DFT results

crystal & space group & case & theory & result \\
\hline
GaIn2N2As & P3m1, #156 & - & LDA & mean atomic volume 17 Å³/atom \\
gamma'-MoC & - & under 8 GPa & HISS & mean atomic volume 10 Å³/atom \\
Mg3BaO4 & Pm-3m, #221 & - & MACE-MPA-0 (machine-learned potential) & incompressibility 97 GPa \\
TiPtGa & P63/mmc & - & HSE06 & density of states within about 0.2 eV of the Fermi energy 0.394 states/eV per atom \\
LaAlTe2 & Pm & -2.4% uniaxial strain along [001] & HSE06 & lowest Γ-point phonon frequency excluding acoustic modes (imaginary reported as negative) 76.23 1/cm \\
MoIrRuNb & Pmmm, #47 & - & MACE-MPA-0 (machine-learned potential) & mean atomic volume 16 Å³/atom \\
IrPbKH6 & F-43m, #216 & - & SevenNet-0 (machine-learned potential) & mean atomic volume 12 Å³/atom \\
ZnLuPO & R-3m, #166 & uniaxial strain ∥ [1-100]: -2.4% & LDA (VWN) & calculated Eg^dir 0.744 eV \\